Computed values

Formula; Space group; Case; Theory; Remark; Result
AuCoF6; -; neutral F vacancy (V_F) (site 2 of 3) in a sheet, 32 atoms per supercell; HSEsol; -; "calculated largest eigenvalue gap in the neighborhood of the Fermi level 2.065 eV; net spin magnetic moment per cell 15 μ_B; maximum site-projected spin moment 3.129 μ_B"
Zr3VTe8; R-3m; -; rVV10; -; "N(E) within ~0.4 eV of EF 0.506 states/eV per atom; spin polarisation near the Fermi level 42.12 %; GH 10.47 GPa; Hill-averaged Young's modulus 27.92 GPa; elastic constant C11 61.46 GPa; elastic constant C12 17.96 GPa"
Zr2Pt4S6AsSe5; P3m1; middle pair; GFN1-xTB (tight binding); doubtful: it includes the strain energy of another functional's geometry; pair interaction energy (negative = attractive) 0.445 eV
ZrVMn4; F-43m; neutral Mn vacancy (Vac_Mn), 24 atoms per supercell; r²SCAN; doubtful; "mean outward displacement of first-shell atoms from the defect site -0.080 Å; largest host-atom relaxation distance 0.136 Å"
Y3MnAl3Ge2(10-10) surface; P-62m; t_film = 6.0 Å; HSE06; "not the ground state; doubtful"; electron work function 3.07 eV
CN; Pnnm; Al-for-N substitution (Al_N), substituted fraction x = 1/16; rev-vdW-DF2; doubtful: it includes the strain energy of another functional's geometry; substitutional energy 4.02 eV
ordered PbSn2Se2.5Te0.5; P3m1; neutral Se vacancy (V_Se) (site 4 of 5), 36-atom supercell, elemental reference states; r2SCAN+SOC; doubtful: it includes the strain energy of another functional's geometry; formation energy E_f 2.18 eV
La3Ti2N6; I4/mmm; -; PBEsol; without LO-TO splitting; ω_max(Γ) 708 cm⁻¹
Pd7Cu4Ga(10-10) surface; P-3m1; t_film = 7.3 Å; rev-vdW-DF2; doubtful; N(E) within ~0.2 eV of EF 0.582 states/eV per atom
Zr3FeSi3; C2/m; Ge-for-Si substitution (Ge_Si) (next to 3 Fe), substituted fraction x = 1/18; BEEF-vdW; -; N(E) within ~0.4 eV of EF 0.546 states/eV per atom
MgVO3; Cmcm; Nb-for-Mg substitution (Nb_Mg), substituted fraction x = 1/6; r²SCAN; -; calculated gap between the highest occupied and lowest unoccupied levels 0.230 eV
Ba3PAs; Cmmm; Ge-for-As substitution (Ge_As) (4-fold site), substituted fraction x = 1/6; r²SCAN; -; substitutional energy 1.95 eV
Mn2Hg5; P4/mbm; (100) surface, 14.6 Å film; HSEsol; -; calculated band gap 0.00 eV
Sc3RhNi2(110) surface; P4/mmm; t_film = 6.6 Å; LDA; doubtful: it includes the strain energy of another functional's geometry; specific surface energy 1.84 J m-2
beta-NiMn; -; -; PBEsol; -; "N(E) within ~0.4 eV of EF 0.803 states/eV per atom; spin polarisation near the Fermi level -40.84 %; maximum site-projected spin moment 3.425 μ_B"
Rb2PdH6; Fm-3m; Ba-for-Rb substitution (Ba_Rb), substituted fraction x = 1/8; r²SCAN; doubtful; "net spin magnetic moment per cell 0.069 μ_B; maximum site-projected spin moment 0.004 μ_B"